First-principles data

compound & case & theory & remark & result \\
\hline
α-cristobalite SiO2(101) with 4.9 single silanols per nm² & reaction O-Si(SiCl3)Cl2* + Me2NNH2 → O-Si(SiCl3)Cl(NHNMe2)* + HCl (co-reactant's ligand exchange; following O-H* + Si2Cl6 → O-Si(SiCl3)Cl2* + HCl; the grafted Si is bonded to one O of the surface; SiCl3 = trichlorosilyl), 1.63 nm² cell & RPBE//r²SCAN+rVV10 & not checked against measurements & pre-reaction adsorption energy (negative = energetically favorable) 0.03 eV; E_rxn (non-interacting reactants to non-interacting products) 0.33 eV; reaction energy at the best site found, after byproduct desorption and relative to the separated reactants 0.32 eV; energy change on going from infinitely separated reactants to surface-bound products, before any desorb 0.29 eV; desorption energy E_des of the gaseous product 0.04 eV \\
Ge(100)-(2×1):H, one H per surface dimer atom & reaction Ge-H* + ZnEt2 → Ge-Et* + ZnHEt (ligand's swap with surface hydrogen), surface cell area 1.28 nm² & RPBE//r²SCAN+rVV10 & not checked against measurements & ΔE_ads before reaction (negative if bound) 0.48 eV; reaction energy with both reactants and products at infinite separation 0.01 eV; E(separated products, best site found) − E(separated reactants) 0.06 eV; reaction energy excluding product desorption (separated reactants to adsorbed products) 0.27 eV; E_des of the gaseous product -0.26 eV \\
diamond (111) (H-terminated apart from the reacting site) & reaction SiH2(g) → SiH2* (addition to dangling bonds; the Si atom bridges the two sites) at two neighbouring top atoms (bare C and bare C), surface cell area 0.88 nm² & RPBE//r²SCAN+rVV10 & not checked against measurements; a structure isn't fully relaxed; its electronic state is in doubt; one of the step's bonds has already formed & ΔE_ads before reaction (negative if bound) -2.05 eV \\
hydroxylated rutile SnO2(110) with terminal OH at 4.7 nm⁻² and bridging OH at 4.7 nm⁻² & reaction O-H* + SnEt4 → O-SnEt3* + C2H6 (first ligand exchange), surface cell area 1.29 nm² & r²SCAN+rVV10 & not checked against measurements; sensitive to the slab's thickness & ΔE_ads before reaction (negative if bound) -0.72 eV; E(separated products, best site found) − E(separated reactants) -1.35 eV \\
fluorinated α-Al2O3 (0001) surface with an F coverage of 15.3 nm⁻² & ligand transfer F* + SiCl(CH3)3 → Cl* + SiF(CH3)3, which hands Cl to a top Al atom (originally bonded to 3 O and 3 F), surface unit cell of 1.37 nm² & HSE06-D3(BJ)//r²SCAN+rVV10 & not checked against measurements & adsorption energy of the reactant in the initial state, negative when bound -0.43 eV; ΔE (separated reactants → separated products, most stable surface structure found) 0.65 eV \\
hydroxylated wurtzite ZnO(10-10), with 3.0 terminal OH, 3.0 bridging OH and 3.0 H2O per nm² & reaction O-H* + InMe3 → O-InMe2* + CH4 (first ligand exchange), 1.34 nm² cell & HSE06-D3(BJ)//r²SCAN+rVV10 & not checked against measurements; other bonds change too & ΔE_ads before reaction (negative if bound) -1.03 eV \\
adsorbate-free anatase TiO2(101) & reaction TiCl4 → TiCl3* + Cl* (dissociative adsorption), 1.16 nm² surface cell & r²SCAN+rVV10 & not checked against measurements & pre-reaction adsorption energy (negative = energetically favorable) -1.78 eV; final-state energy referenced to the separated reactants -1.70 eV \\
fluorinated beta-Ga2O3(010), 11.6 F/nm² & ligand transfer F* + CH3COCl → Cl* + CH3COF, which hands Cl to a top Ga atom (originally bonded to 3 F and 2 O), surface unit cell of 1.37 nm² & ωB97M-V//r²SCAN+rVV10 & not checked against measurements; the surface is metastable, as it has a lower form & adsorption energy of the reactant in the initial state, negative when bound -1.20 eV \\
(0001) surface of β-Si3N4 covered with NH2 (6.0 nm⁻²) and NH (6.0 nm⁻²) & reaction N-H* + Sn(tBu)(NMe2)3 → N-Sn(tBu)(NMe2)2* + HNMe2 (first ligand exchange), 1.50 nm² surface cell & HSE06-D3(BJ)//r²SCAN+rVV10 with a ωB97M-V cluster correction & not checked against measurements & pre-reaction adsorption energy (negative = energetically favorable) -1.01 eV; E_rxn (non-interacting reactants to non-interacting products) -0.80 eV; energy change on going from infinitely separated reactants to surface-bound products, before any desorb -0.04 eV \\
unpassivated Re(0001) surface & reaction SiH4 → SiH3* + H* (dissociative adsorption), surface cell area 1.05 nm² & r²SCAN+rVV10 & not checked against measurements & ΔE_ads before reaction (negative if bound) -3.13 eV; product energy referenced to the separated reactants -3.35 eV; energy change from the separated reactants to the product, at the best site located -3.43 eV \\
ScF3(100) at its fivefold site & ligand transfer F* + AlCl2(CH3) → Cl* + AlFCl(CH3), which hands Cl to a top Sc atom (originally bonded to 5 F), surface unit cell of 1.62 nm² & ωB97M-V//r²SCAN+rVV10 & not checked against measurements & adsorption energy of the reactant in the initial state, negative when bound -3.03 eV; energy of the separated products relative to the separated reactants -0.25 eV \\
4H-SiC(0001) fully terminated by H on the top-layer Si atoms, one per atom & reaction Si-H* + WF6 → Si-WF5* + HF (ligand exchange on a hydrogen-ended surface), 0.98 nm² surface cell & rev-vdW-DF2//r²SCAN+rVV10 & not checked against measurements; on the hexagonally stacked one of this polytype's two terraces & pre-reaction adsorption energy (negative = energetically favorable) -0.19 eV; E_rxn (non-interacting reactants to non-interacting products) 2.22 eV; energy change on going from infinitely separated reactants to surface-bound products, before any desorb 2.37 eV; desorption energy E_des of the gaseous product -0.15 eV \\
clean InAs(001)-β2(2×4) & reaction PH3(g) → PH2* + H* (dissociative adsorption; PH2 goes to the In atom and H to the As atom) at a threefold atom at the trench's edge and the dimer atom that it bears (bare In and bare As), 2.96 nm² cell & r²SCAN+rVV10 & not checked against measurements & ΔE_ads before reaction (negative if bound) -0.67 eV; product energy referenced to the separated reactants -0.60 eV \\
LiF(100) facet & ligand transfer F* + PCl3 → Cl* + PFCl2, which hands Cl to a top Li atom (originally bonded to 5 F), surface unit cell of 1.18 nm² & RPBE//r²SCAN+rVV10 & not checked against measurements & adsorption energy of the reactant in the initial state, negative when bound 0.24 eV; ΔE (separated reactants → separated products, most stable surface structure found) 0.22 eV \\
Si(100)-(2×1), with one H on each dimer atom & reaction Si-H* + Mn(iPr-amd)2 → Si-Mn(iPr-amd)* + HiPr-amd (ligand exchange on a hydrogen-ended surface; iPr-amd = N,N'-diisopropylacetamidinato), 1.18 nm² cell & RPBE//r²SCAN+rVV10 & not checked against measurements & ΔE_ads before reaction (negative if bound) 1.82 eV; reaction energy with both reactants and products at infinite separation 0.92 eV; E(separated products, best site found) − E(separated reactants) 0.51 eV; reaction energy excluding product desorption (separated reactants to adsorbed products) 1.70 eV; E_des of the gaseous product -0.78 eV \\
Si0.5Ge0.5(100)-(2×1), with one H on each dimer atom & etch step Cl2(g) → Cl (on a further Ge) + Cl (on a further Si), with the surface's Ge-Si parted (the first reaction of Cl2 near the Si-Ge dimer bond of (*GeH)(*Si)2SiH), at a site with one Si that starts bonded to H at 1.49, Si at 2.35, Si at 2.36 and Ge at 2.46 Å, 1.22 nm² cell & RPBE//r²SCAN+rVV10 & not checked against measurements; one random arrangement of the alloy & energy of adsorption before reaction (negative = favourable) 0.11 eV; relative energy of the product (separated reactants = 0) -2.31 eV \\
otherwise H-saturated Ge(001)(2×1) & reaction SiHCl3(g) → SiHCl2* + Cl* (dissociative adsorption; SiHCl2 goes to the Ge atom and Cl to the Sn atom) at the two atoms of one dimer (bare Ge and bare Sn), surface cell area 2.56 nm² & RPBE//r²SCAN+rVV10 & not checked against measurements & ΔE_ads before reaction (negative if bound) 0.26 eV; product energy referenced to the separated reactants -0.46 eV \\
TiN(111) capped by a complete NH layer occupying the next N layer's sites & reaction N-H* + AlMe2(OiPr) → N-AlMe(OiPr)* + CH4 (first ligand exchange), surface cell area 0.93 nm² & r²SCAN+rVV10 & not checked against measurements & ΔE_ads before reaction (negative if bound) -1.39 eV; reaction energy with both reactants and products at infinite separation -2.25 eV; reaction energy excluding product desorption (separated reactants to adsorbed products) -2.47 eV; E_des of the gaseous product 0.22 eV \\
clean GaAs (110) & reaction NH2N(CH3)2(g) → NH2* + N(CH3)2* (dissociative adsorption; NH2 goes to the As atom and N(CH3)2 to the Ga atom) at two bonded surface atoms (bare Ga and bare As), surface cell area 1.35 nm² & RPBE//r²SCAN+rVV10 & not checked against measurements & ΔE_ads before reaction (negative if bound) -0.52 eV; product energy referenced to the separated reactants -0.06 eV \\
(01-12) face of α-AlF3 after addition of one AlF3 formula unit & ligand transfer F* + SnCl4 → Cl* + SnFCl3, which hands Cl to the added Al atom (originally bonded to 5 F), surface unit cell of 1.92 nm² & RPBE//r²SCAN+rVV10 & not checked against measurements & adsorption energy of the reactant in the initial state, negative when bound 0.16 eV; energy of the separated products relative to the separated reactants 0.60 eV; E(adsorbed products) − E(separated reactants) 0.04 eV; desorption energy (E_des) of the gas-phase product 0.57 eV \\
m-HfO2(-111) surface with mixed hydroxylation, 2.3 bridging and 2.3 terminal OH per nm² & reaction Ni(CO)4 → Ni(CO)3* + CO (neutral ligand's displacement), surface cell area 1.31 nm² & HSE06-D3(BJ)//r²SCAN+rVV10 & not checked against measurements & ΔE_ads before reaction (negative if bound) -0.79 eV; reaction energy with both reactants and products at infinite separation 0.19 eV; E(separated products, best site found) − E(separated reactants) 0.04 eV; reaction energy excluding product desorption (separated reactants to adsorbed products) -0.36 eV; E_des of the gaseous product 0.55 eV \\
amorphous-state AlOF & ligand transfer F* + Al(C2H5)3 → C2H5* + AlF(C2H5)2, which hands C2H5 to a top Al atom (originally bonded to 4 F and 2 O), surface unit cell of 1.39 nm² & RPBE//r²SCAN+rVV10 & not checked against measurements; one site of one small amorphous model; the starting site has a lower form & adsorption energy of the reactant in the initial state, negative when bound 0.34 eV; energy of the separated products relative to the separated reactants 0.73 eV; E(adsorbed products) − E(separated reactants) 0.16 eV; desorption energy (E_des) of the gas-phase product 0.57 eV \\
MgF2(110) & ligand transfer F* + SiHCl(CH3)2 → H* + SiFCl(CH3)2, which hands H to a top Mg atom (originally bonded to 5 F), 1.58 nm² cell & RPBE//r²SCAN+rVV10 & not checked against measurements & adsorption energy of the reactant in the initial state, negative when bound -0.12 eV; E(adsorbed products) − E(separated reactants) 1.68 eV \\
otherwise H-saturated Ge(001)(2×1) & reaction SiHCl3(g) → SiHCl2* + Cl* (dissociative adsorption; SiHCl2 goes to the Ge atom and Cl to the Ga atom) at the two atoms of one dimer (bare Ge and bare Ga), surface cell area 2.56 nm² & HSE06-D3(BJ)//r²SCAN+rVV10 & not checked against measurements & ΔE_ads before reaction (negative if bound) -0.69 eV \\